DFT results

AlCpCl adsorbed on Al/Ir-terminated IrAl(110); rev-vdW-DF2; Al-Cl bond length of the adsorbed species: 2.13 angstrom